Calculated properties

Crystal, Space group, Method, Result
Au2MnMg, "P4/mmm, tetragonal", r²SCAN, nearest neighbours (Mn–Au) 2.78 Å; nearest neighbours (Mg–Au) 2.84 Å
Au2PdSr2Ba2, "C2/m, monoclinic", r²SCAN, nearest neighbours (Sr–Pd) 3.06 Å; nearest neighbours (Ba–Pd) 3.15 Å; nearest neighbours (Au–Au) 3.22 Å
TiRbSbO4, "P2_1/m, monoclinic", r²SCAN, nearest neighbours (Ti–O) 1.77 Å; nearest neighbours (Sb–O) 1.96 Å; nearest neighbours (Rb–O) 2.92 Å
Ca2Co2Si2C, C2/m, r²SCAN, nearest neighbours (Co–C) 1.75 Å; nearest neighbours (Co–Si) 2.29 Å; nearest neighbours (Ca–C) 2.60 Å
Pd3IrB2, "C2/m, monoclinic", r²SCAN, nearest neighbours (Ir–B) 2.05 Å; nearest neighbours (Pd–B) 2.17 Å
Au2Sr2Ge, "C2/m, monoclinic", r²SCAN, nearest neighbours (Au–Ge) 2.53 Å; nearest neighbours (Sr–Au) 3.23 Å
TiRbI3, "P1, triclinic", r2SCAN+U+rVV10, nearest neighbours (Ti–I) 2.91 Å; nearest neighbours (Rb–I) 3.67 Å
Ga5PdIr4, "P4/mmm, tetragonal", r²SCAN, nearest neighbours (Ir–Ga) 2.62 Å; nearest neighbours (Pd–Ga) 2.70 Å
ZrK2S4, "Pbca, orthorhombic", r2SCAN+rVV10, nearest neighbours (S–S) 2.11 Å; nearest neighbours (Zr–S) 2.51 Å; nearest neighbours (K–S) 3.05 Å
C17H13ClCuN4O4, P-1, r2SCAN+rVV10, nearest neighbours (Cu–N) 1.94 Å; nearest neighbours (H–Cl) 2.12 Å
Bi2Y3Se, "Immm, orthorhombic", r2SCAN+rVV10, nearest neighbours (Y–Se) 2.97 Å; nearest neighbours (Y–Bi) 3.07 Å
OsAcSrO6, "P-31c, trigonal", r²SCAN, nearest neighbours (Os–O) 1.89 Å; nearest neighbours (Ac–O) 2.49 Å; nearest neighbours (Sr–O) 2.52 Å
CrMn3O6, "R-3, rhombohedral", r2SCAN+U, nearest neighbours (Mn–O) 1.92 Å; nearest neighbours (Cr–O) 1.96 Å
CuIr3Mg4, "I4/mmm, tetragonal", r²SCAN, nearest neighbours (Mg–Ir) 2.66 Å; nearest neighbours (Mg–Cu) 2.69 Å
IrMoV6, "Amm2, orthorhombic", r²SCAN, nearest neighbours (V–V) 2.56 Å; nearest neighbours (V–Ir) 2.57 Å; nearest neighbours (V–Mo) 2.57 Å
MgCu2O4, "P3m1, trigonal", r²SCAN, nearest neighbours (Cu–O) 1.90 Å; nearest neighbours (Mg–O) 1.93 Å
LiBaAuSe2, Cmme, r2SCAN+rVV10, nearest neighbours (Au–Se) 2.43 Å; nearest neighbours (Li–Se) 2.68 Å; nearest neighbours (Ba–Se) 3.32 Å
FeCO5, "P1, triclinic", r2SCAN+U+rVV10, nearest neighbours (C–O) 1.27 Å; nearest neighbours (O–O) 1.29 Å; nearest neighbours (Fe–O) 1.98 Å
IrLaSbO, "P4/nmm, tetragonal", r²SCAN, nearest neighbours (La–O) 2.41 Å; nearest neighbours (Ir–Sb) 2.60 Å
CsGaI4, I-4, r2SCAN+rVV10, nearest neighbours (Ga–I) 2.56 Å; nearest neighbours (Cs–I) 4.01 Å
Zr2Ag4Zn3, Fmmm, r²SCAN, nearest neighbours (Zn–Zn) 2.50 Å; nearest neighbours (Ag–Ag) 2.65 Å; nearest neighbours (Zr–Ag) 2.96 Å
NiNpAsN, "P4/nmm, tetragonal", r²SCAN, nearest neighbours (Np–N) 2.25 Å; nearest neighbours (Ni–As) 2.32 Å
AlMnF5, "C2/c, monoclinic", r2SCAN+U, nearest neighbours (Al–F) 1.77 Å; nearest neighbours (Mn–F) 2.03 Å
Al2NiHf6, "P-62m, hexagonal", r²SCAN, nearest neighbours (Hf–Ni) 2.58 Å; nearest neighbours (Hf–Al) 2.91 Å